Simulation summary

Within PET-OMat-S (machine-learned potential), BaAgSi [Immm] is found to have a formation energy per atom of -0.3 eV/atom.

Sb_Ge (site 1 of 5) in C2 Ge5 Si6 Sn1 [P1] (site fraction 1/10) was studied in optB88-vdW, where its DOS within ~0.4 eV of EF equals 0.144 states/eV per atom.

O_i^{0} in Bi2 Ca1 O6 Zr1 [R3] (30 atoms per supercell, pure elements as reference) was studied in hybrid DFT (HSE06), where its ΔEf equals 0.8 eV.

V_N^{0} in C3 N1 [Cmmm] (periodic cell with 32 atoms) was studied in sX-LDA (remark: doubtful: differences from other cells or methods may come from unequal k-meshes, smearings or other settings), where its largest local spin magnetic moment μ_spin equals 2.044 μ_B.